First-principles data

surface step CH₃C(C)CC(CH₂)CH₂* + O* → CH₃C(C)CC(CH)CH₂* + OH* on the (101̄5) face of ruthenium; harmonic transition-state theory on r²SCAN+rVV10//rev-vdW-DF2 (remark: the same calculation in rev-vdW-DF2 missed its lab check on barriers); log10 of the forward rate constant in s⁻¹ at 200 °C, per site at unit coverages -2.6; log10 of the forward rate constant in s⁻¹ at 300 °C, per site at unit coverages 0.2; log10 of the forward rate constant in s⁻¹ at 400 °C, per site at unit coverages 2.2; log10(k_rev/s⁻¹) at 300 °C, per site at unit coverages 2.1
slab model of the tetragonal Hf₀.₅Zr₀.₅O₂ (101) surface (P42/nmc, free-standing, 5 cation layers), indexing cell: 3.6 × 3.6 × 5.2 Å, cation order: alternating Hf/Zr planes, surface cell: 2×1, adsorbates: none; one-shot HSE06 on r²SCAN+rVV10 orbitals and geometries (remark: not checked against measurements); surface formation energy (mean of both faces) 1.18 J m⁻²; energy measured from that of the bulk P21/c monoclinic structure 457.6 meV per cation; energy of the parent bulk crystal relative to the bulk monoclinic (P21/c) phase 125.9 meV per cation
the gas-phase dissociative ionization e⁻ + RuCl2(OH) → RuCl(OH)⁺ + Cl + 2 e⁻; B2GP-PLYP-D3(BJ)//ωB97X-D3(BJ) (remark: not checked against measurements; a ground state's spin is unsure); thermochemical threshold at 0 K 11.72 eV
gas-phase reaction ZnMe(NEtMe) → ZnMe + NEtMe; a collision-limit estimate on ωB97M(2)//PBE0-D3(BJ) (remark: not checked against measurements); upper-limit estimate of log10(k_∞ / s⁻¹) at T = 200 °C -15.2; upper-limit estimate of log10(k_∞ / s⁻¹) at T = 300 °C -9.3; upper-limit estimate of log10(k_∞ / s⁻¹) at T = 400 °C -5.1
wurtzite ZnO with 16.7% Mg on the cation sublattice, film orientation (0001), -1% biaxial strain, single quasi-random Zn₄₀Mg₈O₄₈ supercell, mono-domain; r²SCAN+rVV10 (remark: this method missed its lab check); piezoelectric modulus d33,f of a laterally clamped film along the surface normal 5.31 pm/V
single Sn atom adsorbed on clean TiN(100); rev-vdW-DF2 (remark: the same calculation in r2SCAN+rVV10 missed its lab check on metal adatoms; the program warned about an electronic state); adatom adsorption energy, E_ads = E(slab+atom) − E(slab) − E(atom) -2.877 eV
pristine monoclinic HfO₂(1̄11), F atom (bonded to Hf of the surface) of reacted XeF2 (split into Xe (on Hf) and 2 × F (on Hf)), surface coverage 0.76 nm⁻²; PBEsol ΔSCF on r²SCAN+rVV10 geometries (remark: not checked against measurements; other products may be lower); F 1s core-electron binding energy shift (ΔCEBE) relative to F bound to Xe in an isolated XeF₂ molecule -2.47 eV
surface reaction Si₂H₆_ads → SiH₃SiH₂_ads + H_ads on Mo(110) with 10.7 × 10¹⁴ cm⁻² of preadsorbed F, A = 1.12 nm²; RPBE//rev-vdW-DF2 (remark: the layer rearranges into a higher form than its reference, and a lower one may exist; the layer has a lower arrangement that the search missed); E_TS − E(separately adsorbed products) 2.32 eV
gas-phase ion-pair formation e⁻ + Nb(O)Me3 → Nb(O)Me2⁺ + CH3⁻ + e⁻; B2GP-PLYP-D3(BJ)//ωB97X-D3(BJ) (remark: not checked against measurements); thermochemical threshold at 0 K 10.38 eV
2H-tungsten(IV) selenide, (Hᵢ + Cl_Se) complex, 2H polytype, at the measured lattice, charge 0, atom: Cl with 2 W at 2.54 Å and 2 Se at 2.93 Å, part of the defect; DFT (r2SCAN); QTAIM atomic charge of Cl in the ground state -0.55 e
YF₃ surface with (010) orientation, reaction Y* + 3 F* + 2 pyridine(g) → Y vacancy + YF3(py)2(g) (py = pyridine) at a top Y atom (originally bonded to 8 F), cell area 1.66 nm²; r²SCAN+rVV10 (remark: not checked against measurements); overall reaction energy per removed atom 3.97 eV
the reaction CH* → C* + H* on Pt(111); harmonic transition-state theory on rev-vdW-DF2 (remark: this method missed its lab check on barriers); log10 of the forward rate coefficient in s⁻¹ at 200 °C 1.6; log10 of the forward rate coefficient in s⁻¹ at 300 °C 3.6; log10 of the forward rate coefficient in s⁻¹ at 400 °C 5.1; log10(k_rev/s⁻¹) at 300 °C, per site at unit coverages 6.4
layered hexagonal (held flat) Al0.75Sc0.25N with Ge on 6.25% of the cation sites and compensating vacancies on 2.08% of the cation sites, stress-free, one quasi-random Al32Sc12Ge3N48 cell; r²SCAN+rVV10; effective coordination number of nitrogen 4.3; mean interatomic distance from N to its bonded neighbors 1.986 angstrom
TaCl₅ + SiH₂ → Ta(SiH₂Cl)Cl₄ (insertion, gas phase); ωB97X-D3(BJ) (remark: the bond is only partly broken in the product); d(Ta–Cl) of the broken bond in the product 2.75 angstrom; product Mayer bond order for the broken tantalum–chlorine bond 0.35; r(Ta–Si) for the bond formed in the product 2.56 angstrom; MBO of the newly formed Ta–Si bond in the product 0.88; r(Si–Cl) for the bond formed in the product 2.12 angstrom; MBO of the newly formed Si–Cl bond in the product 0.93
oxidation of the Ge-H bond in the SiGe cluster model GeH₂(SiH₃)-H by aqueous peracetic acid, concerted oxidation with 3 additional explicit waters, etchant concentration 1 mol L⁻¹; ωB97M-V/SMD//B3LYP-D4 (remark: this method missed its lab check; B3LYP-D4 and ωB97M-V disagree, so the saddle may be misplaced; probably too high, as this functional overestimates saddles with a long O-O bond; ωB97M-V's barriers for Ge and SiGe are far above those from measured etch rates); gas-phase electronic contribution to ΔG‡ at 25 °C 94.6 kJ/mol; implicit-solvent correction to the activation free energy at 25 °C -1.4 kJ/mol; zero-point vibrational energy (ZPVE) contribution to the Gibbs energy of activation at 25 °C -4.7 kJ/mol; thermal enthalpy term ΔH‡_therm of the Gibbs energy of activation at 25 °C 2.8 kJ/mol; −TΔS‡ at 25 °C 42.6 kJ/mol
InP (indium monophosphide), As_In center, q = +2, no scattering by free electrons or holes; HSE06 (partly with r²SCAN force constants) + T-matrix and Boltzmann transport (remark: the same calculation in r2SCAN missed its lab check on dopants that give free carriers; the defect's scattering is probably a little low); κ_ph (T = 300 K, n_def = 1 × 10¹⁷ cm⁻³) 71.6 W m-1 K-1; κ_L at 300 K with 1 × 10¹⁸ defects/cm³ 70.4 W m-1 K-1; phononic thermal conductivity at 300 K with 1 × 10¹⁹ defects per cubic centimetre 61.6 W m-1 K-1; lattice contribution to the thermal conductivity at 300 K with 1 × 10²⁰ defects per cm³ 35.9 W m-1 K-1; 300 K lattice thermal conductivity at a defect density of 1E21 cm-3 16.4 W m-1 K-1
amorphous Al₂O₃/monolayer WSe₂ stack, O atom (bonded to 4 Al at 1.78 to 2.05 Å; 3.1 Å into the amorphous Al2O3 from the interface) in a stack; HSE06 on HSE06+D3(BJ) geometries (remark: one small model of the interface); ground-state O partial charge from intrinsic atomic orbitals -0.89 e
(001)Si/Si₄O₅N₂ structure, Si atom (bonded to 2 O at 1.62 to 1.63 Å, 1 N at 1.72 Å and 1 S at 2.12 Å; bonded to the added S; 5.2 Å into the amorphous Si4O5N2 from the interface) at an N dangling bond (backed by two Si) with S in place of the N (charge 0; 4.8 Å into the amorphous Si4O5N2 from the interface) in a stack; HSE06 ΔSCF (remark: atoms' shifts narrowly missed their lab check; one small model of the interface; the frozen core made Si's shifts 12% too large in test molecules); Si 2p CLS vs. the same atom with the defect absent 0.05 eV
layer of O(ads) on Si-terminated C49-TiSi₂(021) (axis convention a < c < b), A = 1.36 nm²; r²SCAN+rVV10//rev-vdW-DF2 (remark: not checked against measurements; the surface itself rearranges; may be far too high, as forms that rebuild the surface were set aside); adsorbate formation energy averaged over the layer, 14.7 nm⁻², with the chemical potential set by O₂(g) -3.86 eV; adsorbate formation energy averaged over the layer, 16.9 nm⁻², with the chemical potential set by O₂(g) -3.87 eV
Si₂Cl₆ on the fully Si–H terminated Si(110) surface, adsorbed without dissociation, 0.80/nm²; ωB97M-V//r²SCAN+rVV10 (remark: not checked against measurements); adsorption energy E_ads (negative = exothermic) -0.48 eV
the gas-phase dissociative electron attachment e⁻ + SnCl4(PMe3) → SnCl3(PMe3) + Cl⁻; ωB97M-V//ωB97X-D3(BJ) (remark: not checked against measurements); thermochemical threshold at 0 K -0.20 eV
single Li atom on freestanding monolayer 1H-TaS₂ with a V_Ta defect; RPBE on rev-vdW-DF2 geometries (remark: the same calculation in r2SCAN+rVV10 missed its lab check); binding strength at the deepest site, measured from the isolated atom (positive if bound) 3.96 eV; transition-state energy relative to the isolated atom, for passage through the sheet -3.26 eV; ΔE at the most stable site, relative to an adatom on the defect-free sheet -0.69 eV; relative energy of the pass-through transition state (zero: adatom on pristine sheet) 0.00 eV
regular Hf atom (as a self-trapping site) near the interface of amorphous HfO2 on amorphous SiO2, 1.7 Å into the amorphous HfO2 from interface 1, at a site bonded to 6 O, Fermi level at the VBM of amorphous HfO2; hybrid DFT (HSE06) (remark: one site in one model; not checked against measurements); formation energy from the neutral site as built, charge 0 0.00 eV; formation energy from the neutral site as built, charge -1 5.11 eV; formation energy from the neutral site as built, charge -2 10.61 eV
initially bare β-Si3N4(10-10), after replacing 2.3 N per nm² by 3 F each, reaction N(surface) + 3/2 F2(g) → 3 F(surface) + 1/2 N2(g), 1.32 nm² cell; RPBE//r²SCAN+rVV10 (remark: not checked against measurements; a rebuilt layer, which a real surface needn't reach); average ΔE of reaction over the coverage range from zero to the present coverage -13.89 eV
cubic diindium trioxide, (N_O + F_O) complex, ground-state configuration in each charge state; hybrid DFT (HSE06) (remark: not checked against measurements); relaxation volume ΔV_rel of the 0 charge state 4.2 Å3; minimum dE_f/dε over defect orientations for biaxial tensile strain in the (001) plane, charge state 0 -57 meV/%; maximum dE_f/dε over defect orientations for biaxial tensile strain in the (001) plane, charge state 0 -38 meV/%; strain sensitivity of the defect formation energy under [110] uniaxial tensile stress, signed minimum over orientations (q = 0) -25 meV/%; maximum ∂E_form/∂ε over orientations, uniaxial tension along [110] with lateral relaxation, charge state 0 -3 meV/%
aqueous-phase reaction of F⁻ with Si(SiH₃)₂(OH)-SiH₃ (Si cluster model) that breaks the Si-Si bond, plus 2 explicit H2O, etchant conc. 1 M, proceeding associatively; ωB97M-V/SMD//B3LYP-D4 (remark: this method missed its lab check); electronic energy of the product complex relative to the isolated reactants -116.4 kJ/mol
Rh(111) with an adatom, reaction Rh(hfac)* → Rh(hfac)(g) at the added Rh atom (originally bonded to 3 Rh), 1.55 nm² cell; rev-vdW-DF2//r²SCAN+rVV10 (remark: not checked against measurements; a structure isn't fully relaxed; another spin state is close in energy; its electronic state is in doubt; r2SCAN+rVV10's magnetism here may be an artefact); E_des(etch product) 3.71 eV
amorphous InGaZnO₄ generated with a cooling rate of 3 K/ps, O atom (neighbours Ga at 1.87 Å (which has 5 O), Zn at 2.05 Å (4 O), In at 2.14 Å (6 O), Zn at 2.17 Å (5 O); 3.65 Å from the defect) at interstitial H (charge -1; as H on metal; nearest metals In at 1.9 Å, Zn at 1.9 Å, Zn at 2.5 Å, In at 3.2 Å and In at 3.3 Å); LAK on r²SCAN geometries (remark: such values missed their lab check; a learned potential made the glass; usually not the lowest form at this charge; includes a lasting rearrangement of the glass; the sign means little, as η is near 1); NQCC C_Q for ¹⁷O 3.35 MHz; asymmetry parameter of the nuclear quadrupole interaction 0.90
gas-phase dissociative electron attachment e⁻ + Mo(cod) → Mo⁻ + cod, cod: 1,5-cyclooctadiene; ωB97M-V//ωB97X-D3(BJ) (remark: not checked against measurements; far from the other functionals); thermochemical threshold at 0 K 0.94 eV
gaseous SnH3⁻, singlet, anion of: tin trihydride; ωB97X-D3(BJ); harmonic frequency 1 of 6 (lowest to highest) 746 cm-1; harmonic frequency 2 of 6 (lowest to highest) 767 cm-1; harmonic frequency 3 of 6 (lowest to highest) 767 cm-1; harmonic frequency 4 of 6 (lowest to highest) 1601 cm-1; harmonic frequency 5 of 6 (lowest to highest) 1601 cm-1; harmonic frequency 6 of 6 (lowest to highest) 1613 cm-1
Nb (110) surface, no adsorbates, etch step HF(g) → F (on 3 Nb) + H (on 3 Nb) (HF breaking its H-F bond), cell area 1.23 nm²; RPBE//r²SCAN+rVV10 (remark: not checked against measurements); adsorption energy before reaction (negative if bound) -0.06 eV; reaction energy from the separated reactants to the product -1.89 eV
bare anatase TiO2(101), recoil ejection of O from the surface, 1.16 nm² slab at 0 K, O launched along the outward normal from 0.64 Å below the top atom, 3 bonds to substrate Ti; r²SCAN molecular dynamics (remark: not checked against measurements); recoil ejection threshold 9.83 eV; threshold recoil energy as a multiple of the removal energy without relaxation 1.11